Ga-Zn-O in the amorphous phase (Ga:Zn at. ratio 2:1), O atom (bonded to 2 Ga and 1 Zn; 3.15 Å from the defect) at an O vacancy (charge 0; the missing O was bonded to 3 Ga; nearest metals Ga at 1.4 Å, Ga at 1.5 Å, Ga at 2.8 Å, Ga at 3.4 Å and Ga at 3.6 Å) by r2SCAN meta-GGA (remark: not checked against measurements; a learned potential made the glass; includes a lasting rearrangement of the glass; with the core hole its sign may differ) => initial-state O 1s binding energy relative to the average for oxygen in the defect-free film 0.34 eV, change in the atom's initial-state O 1s binding energy on introducing the defect 0.07 eV
low quartz (SiO₂), (Cuᵢ + B_Si) complex, spin magnetic moments of 1 and 0 μB in charge states -1 and -2, respectively, metastable in charge state -1 by HISS (remark: it has rearranged away from the named sites; one charge is never the lowest (negative U)) => generalized coordinate change ΔQ, charge states -1/-2 5.06 amu^½ Å, largest shift in atomic position between the relaxed -1 and -2 charge states 0.41 Å
hexagonal GaN, (Si_Ga + Mn_Ga) complex, charge 0, Cs symmetry, local vibrational mode: the 3rd highest of 8, mainly a stretch of N-Si by r2SCAN meta-GGA (remark: may lie within the host's longitudinal optical band) => harmonic wavenumber ν̃ 769 cm⁻¹, harmonic wavenumber for ²⁸Si → ³⁰Si isotopic substitution at the Si atom of the defect 766 cm⁻¹, mode wavenumber in the harmonic approximation (one N 1.78 Å from the defect's Si labelled as ¹⁵N rather than ¹⁴N) 755 cm⁻¹
gaseous CH2C≡CH, name: propargyl radical by binary-encounter-Bethe (BEB) theory on G0W0 levels//ωB97X-D3(BJ) (remark: not checked against measurements) => electron energy at the ionization cross section maximum 72 eV
attack by two HF(aq) on the SiN_x model cluster Si(NH₂)₂(OH)-NH₂ with rupture of the Si–N bond, 3 extra explicit H2O, [preassociated etchant] = 1 M, associative mechanism by ωB97M-V/C-PCM//B3LYP-D4 (remark: this method missed its lab check) => ΔG of the reactant complex vs. separated reactants (25 °C) -10.5 kJ mol⁻¹, ΔG of TS1 for Si-F bond formation at 25 °C with respect to the separate reactants 5.9 kJ mol⁻¹, free energy of intermediate 1 (adduct) at 25 °C with respect to the separated reactants -49.7 kJ mol⁻¹, TS2 free energy referenced to the free reactants (H-transfer step, T = 25 °C) -41.3 kJ mol⁻¹, G(INT2, adduct) − G(separated reactants) at 25 °C -89.1 kJ mol⁻¹, G(TS3, Si-N breaking) − ΣG(isolated reactants) at 25 °C -45.4 kJ mol⁻¹
a free-standing (010) film of 2 cation layers cut from polar orthorhombic (Pca21) HfO2, polar axis c, with 2 H2O taken up on each face per 26 Å² cell by one-shot HSE06 on r2SCAN+rVV10 orbitals and geometries (remark: the same calculation in r2SCAN+rVV10 missed its lab check) => γ_surf (mean of both faces, relative to the crystal and free H2O at 0 K) -0.05 J/m2
first transition state in the aqueous cleavage of the Si-N bond of Si(OSiH3)3-NHSiH3 (a cluster model of silicon oxynitride) by HF with HCl, 3 further explicit waters, etchant at 1 mol/L, its parts already together, associative path; at this point: Si-F forms and 2 H transfers by ωB97M-V/SMD//B3LYP-D4 => bond order (Wiberg) of the Si–N linkage to the departing fragment 0.53, IAO net charge q(Si) of the central atom 1.89 e, IAO atomic charge on the departing N atom -0.95 e, Wiberg bond order (WBO) of the forming silicon–fluorine bond 0.16
Ga-Zn-O in the amorphous phase (Ga:Zn at. ratio 1:2), O atom (bonded to 3 Ga; 3.45 Å from the defect) at an O vacancy (charge 0; the missing O was bonded to 1 Ga and 2 Zn; nearest metals Zn at 1.3 Å, Ga at 1.6 Å, Zn at 2.2 Å, Zn at 3.4 Å and Ga at 3.4 Å) by LAK on r2SCAN geometries (remark: such values missed their lab check; a learned potential made the glass) => ¹⁷O quadrupolar coupling constant C_Q 3.54 MHz
Ni(CH₂CHCH₂)₂* scission to Ni(CH₂CHCH₂)(CH₂CHCH)* + H* over Ni-terminated δ-phase Ni₂Si (100) (lattice axes b < a < c) carrying 6.7 preadsorbed CH₃ per nm², 1.05 nm² of surface per periodic cell by rev-vdW-DF2 (remark: this method missed its lab check on clean surfaces' barriers; the surface itself rearranges; the layer rearranges into a higher form than its reference, and a lower one may exist; getting through the layer probably has a higher barrier; it binds differently on the clean surface) => ΔETS relative to the clean surface (gas-phase reference for both) 2.69 eV
bare anatase TiO2(001), etch step COF2(g) → COF (on 1 O and 1 Ti) + F (on 1 Ti) (COF2 breaking its C-F bond), 1.28 nm² cell by RPBE//r2SCAN+rVV10 (remark: not checked against measurements; the surface is metastable, as it has a lower form) => reaction energy ΔEr from the isolated reactants to the product -1.76 eV
interstitial H in amorphous In-Hf-Zn oxide (In:Hf:Zn = 3:1:2), 145-atom sample no. 3 by HISS (remark: a learned potential made the glass; the activation energy is too high, to judge by measurements on In-Ga-Zn oxides) => macroscopic migration barrier, highest saddle on the easiest long-range path minus deepest-site energy, q = +1 1.38 eV
amorphous In-Ga-Zn oxide (In:Ga:Zn = 2:1:2), Ga atom (bonded to 5 O at 1.82 to 2.20 Å), defect-free, quenched sample 7 by r2SCAN with semicore states (remark: such values missed their lab check; a learned potential made the glass; the sign means little, as η is near 1) => ⁷¹Ga quadrupolar coupling constant C_Q -15.3 MHz
near-interface hydrogen interstitial in HfO₂/SiO₂/strained Si₀.₅Ge₀.₅(001) (lattice-matched in plane to Si), 1.3 Å into amorphous SiO₂ from interface 1, the upper Si₀.₅Ge₀.₅(001) face against SiO₂, bonded to 1 Si at charge +1 and to 1 Si at charge -1 by r2SCAN meta-GGA (remark: one site in one model; one charge is only metastable; its rebonding leaves an atom further out short of a bond; not converged with the cell's size; the same calculation in HSE06 missed its lab check) => (+1/0) charge transition level above the VBM of Si₀.₅Ge₀.₅ -0.01 eV, (+1/-1) charge transition level above the VBM of Si₀.₅Ge₀.₅ -0.16 eV
NH₂/NH-terminated β-Si₃N₄(0001) (6.0 and 6.0 nm⁻², respectively), reaction N-H* + Si(OMe)4 → N-Si(OMe)3* + MeOH (first ligand exchange), calculated in a cell of 1.50 square nanometers by HSE06-D3(BJ)//r2SCAN+rVV10 with a ωB97M-V cluster correction (remark: r2SCAN+rVV10 missed its lab check on barriers; a higher saddle may lie on the way) => reaction barrier with respect to the adsorbed initial state 1.21 eV, TS energy relative to isolated reactants 0.51 eV, ΔE‡_rev (adsorbed products → TS) 0.85 eV, overall ΔE‡ including the desorption step (greatest rise from any state to any that follows it) 1.21 eV
a single Mg adatom on Si(111), with one Cl on each top Si atom by rev-vdW-DF2 (remark: the same calculation in r2SCAN+rVV10 missed its lab check on metal adatoms; the adatom is metastable, as it's lower once it enters or rearranges the surface) => adsorption energy relative to the free atom (negative = bound) -0.624 eV
AlH(Me-amd) adsorbed on Al-terminated NiAl(100), Me-amd: N,N'-dimethylacetamidinate by r2SCAN+rVV10//rev-vdW-DF2 (remark: the same calculation in rev-vdW-DF2 missed its lab check) => formation energy referenced to solid Al and gas-phase CH₄, NH₃ and H₂ 1.51 eV
amorphous multicomponent oxide with In, Ga and Zn cations in a mole ratio of 2:3:1, O atom (bonded to 1 In, 1 Ga and 2 Zn at 1.84 to 2.37 Å), defect-free quenched configuration #6 by r2SCAN with semicore states (remark: such values missed their lab check; a learned potential made the glass) => ¹⁷O quadrupolar coupling constant C_Q -2.93 MHz
Ru(tmm)(CO)3 adsorbed on Ru(0001) precovered with 7.5 CO per nm², 1.59 nm² cell, tmm: trimethylenemethane by optB88-vdW//rev-vdW-DF2 (remark: the same calculation in rev-vdW-DF2 missed its lab check on clean surfaces) => adsorption energy E_ads (negative = bound) -2.33 eV
Rh [Fm3̄m], freestanding 3.08-nm-thick (111)-oriented thin film, 14 layers of atoms, upper face decorated with ordered oxygen adatoms (8 nm⁻²), J ∥ [12̄1], T = 300 K by PBEsol on rescaled r2SCAN geometries (remark: not checked against measurements) => conductance per unit width in the ballistic limit 62.5 G₀/nm, ballistic conductance per unit cross-sectional area 1.58 ×10¹⁵ S/m², bulk-normalized ballistic conductance per area 0.682, CRTA conductivity divided by the bulk value at identical τ 0.514
HfSiO4 [I41/amd], Ti on Hf's site, net spin 1 μB at charge +1 and 0 μB at charge 0 by HISS (remark: such values missed their lab check) => accepting-mode phonon energy ħΩ for charge state +1, along the +1/0 configuration coordinate 33 meV, ΔE_rel at q = 0, initial geometry q = +1 1.73 eV, SHR in charge state 0, from the geometry of charge state +1 44, accepting-mode phonon energy ħΩ for charge state 0, along the +1/0 configuration coordinate 35 meV, PL band width W(0 K) for electron capture by the +1 state 0.62 eV
ferroelectric o-phase (Pca21) ZrO₂ (001) layer between two grounded Mo (110) contacts, 8 cation planes thick, bcc Mo strained to fit the film, abrupt single-domain model, polarization counted from cubic fluorite, with 1/2 O added for each outermost cation at its top interface, polarized away from the top interface, at the interface that the polarization points toward by r2SCAN+rVV10 (remark: not checked against measurements; the film reconstructed here) => areal density of O(film)–Mo(electrode) contacts 11.3 per nm², shortest O(film)–Mo(electrode) distance 2.10 Å, average O–Mo contact length (O in the film, Mo in the electrode) 2.17 Å, areal density of Zr(film)–Mo(electrode) contacts 27.5 per nm², shortest Zr(film)–Mo(electrode) distance 2.79 Å, average Zr–Mo contact length (Zr in the film, Mo in the electrode) 3.23 Å
Mo₃Al [Pm3̄n], Cr₃Si-type phase, under pure shear stress on (001) along [010] by r2SCAN meta-GGA => τ_true(γ = 21%) 20.0 GPa, τ_true(γ = 24.5%) 22.0 GPa, τ_true(γ = 28%) 23.4 GPa, τ_true(γ = 31.5%) 24.1 GPa, τ_true(γ = 35%) 24.0 GPa, τ_true(γ = 38.5%) 23.3 GPa
bare TiN(100), ordered monolayer of the phosphonic acid C11H26NO3P (R-PO(OH)2 → RPO3H* + ½ H2, R = 11-aminoundecyl), 4.48 molecules per nm², 2 per cell by BEEF-vdW on rev-vdW-DF2 geometries (remark: this kind of calculation missed its lab check; such changes were mostly too negative) => ΔΦ 0.42 eV
InAlP2 [P-4m2], W on In's site by HSE06 hybrid DFT (remark: spin-orbit coupling matters here, and is left out; less sure for a partly filled d or f shell) => (+1/0) donor level above the valence band 1.33 eV, donor ionization energy (+1/0) 0.94 eV, acceptor ionization energy (0/−1) 1.92 eV, (0/−1) acceptor level below the conduction band 0.34 eV